| formula | symmetry | system | method | remark | result |
|---|---|---|---|---|---|
| Rh2O3 | Pbcn | (100) face, 7.2 Å film | r2SCAN+SOC | doubtful: it includes the strain energy of another functional's geometry | surface formation energy 1.59 J/m2 |
| Mg2Rh6C | Fm-3m | (111) face, 4.5 Å film | vdW-DF2 | doubtful: it includes the strain energy of another functional's geometry | surface formation energy 1.48 J/m2 |
| Bi2O2ClBr | P4mm | two-dimensional structure, 2 layers | HSE06@PBE | - | calculated lowest direct band-gap energy E_dir 3.912 eV |
| UPt2Si2 | Fmmm | Nb-for-U substitution (Nb_U), 1 in 6 | BEEF-vdW | doubtful: the moment doesn't fit the electron count, so bands are partly filled on this k-mesh | net spin magnetization integrated over the cell 2.64 μ_B; highest spin magnetic moment among all atomic sites 2.326 μ_B |
| LaRhAl2 | Cmcm | - | MACE-MPA-0 (machine-learned potential) | - | bulk modulus B0 71 GPa |
| TaSi2 | P3112 | Au-for-Ta substitution (Au_Ta), 1 in 9 | AM05 | - | N(E) within ~0.4 eV of EF 0.308 states/eV per atom |
| Zr4InC2S | P-6m2 | (11-20) face, 5.0 Å film | r²SCAN | - | electron work function 3.45 eV |
| Sc2InN3 | Pmmm | neutral Sc-site vacancy (V_Sc) (site 2 of 3), 48-atom cell | r2SCAN+D3(BJ)-ATM | doubtful: the moment doesn't fit the electron count, so bands are partly filled on this k-mesh | net spin magnetization integrated over the cell 2.187 μ_B; highest spin magnetic moment among all atomic sites 0.372 μ_B |
| AgCuAu2Sn2 | Cmme | (110) face, 10.6 Å film | HSE06 | - | electron work function 4.34 eV |
| CsMnVCl6 | P312 | - | GGA-PBEsol | - | ΔEf -1.41 eV/atom |
| Ti4CuAl | P4/mmm | - | r²SCAN | - | N(E) within ~0.4 eV of EF 0.822 states/eV per atom |
| W2Fe3Si | P63/mmc | (10-10) face, 4.1 Å film | PBEsol+DMFT | - | largest screened d-shell local moment in the paramagnetic phase 1.323 μ_B; largest instantaneous d-electron local moment 2.115 μ_B; mass enhancement m*/m 2.135 |
| Pt2Zn4AlSi | P-6m2 | (11-20) face, 4.2 Å film | HSE06 | doubtful: it includes the strain energy of another functional's geometry | surface formation energy 1.32 J/m2 |
| Hf4SiN2 | Cmcm | In-for-Si substitution (In_Si), 1 in 4 | rev-vdW-DF2 | - | N(E) within ~0.4 eV of EF 0.377 states/eV per atom |
| Ir2CoPt | R3m | (11-20) face, 8.1 Å film | vdW-DF2 | - | net magnetic moment μ 0.48 μB per atom |
| Co3TeO6 | R3 | Sr-for-Co substitution (Sr_Co) (site 3 of 3), 1 in 12 | r²SCAN | not the ground state | N(E) within ~0.4 eV of EF 0.294 states/eV per atom; spin polarization near the Fermi level -90.69 %; net spin magnetization integrated over the cell 33 μ_B; highest spin magnetic moment among all atomic sites 2.697 μ_B |
| MoNi7 | P-6m2 | - | r²SCAN | - | N(E) within ~0.4 eV of EF 1.381 states/eV per atom |
| Cs2Al2P2S | C2/m | (010) surface, 9.9 Å film | HSE06 | - | mean nearest-neighbour distance 2.613 angstrom; film thickness (nucleus to nucleus) 9.005 angstrom; smallest interatomic separation 2.237 angstrom |
| WCr2 | - | (10-10) slab, about 8 Å thick, with V for the outermost Cr | HISS | - | electron work function 4.57 eV |
| Ir7Rh | Fm-3m | Au-for-Ir substitution (Au_Ir) (next to 10 Ir and 2 Rh), 1 in 28 | HSE06 | doubtful | substitution energy 1.07 eV |
| ZrSnS3Se | C2/m | neutral Zr-site vacancy (V_Zr), 24-atom cell | r²SCAN | - | calculated width of the largest electronic gap close to EF 0.249 eV; calculated HOMO-LUMO gap 0.249 eV |
| YPt2Ni3 | P6/mmm | Lu-for-Y substitution (Lu_Y), 1 in 6 | r²SCAN | - | N(E) within ~0.4 eV of EF 0.787 states/eV per atom |
| FrAt | Pm-3m | (110) surface, 16.5 Å film | GGA-PBEsol | - | calculated band gap 2.39 eV |
| ordered W0.5Mo0.5Pt | P4/mmm | neutral Pt-site vacancy (V_Pt), 32-atom cell, from the pure elements | SOGGA | doubtful: it includes the strain energy of another functional's geometry | E_f 3.53 eV |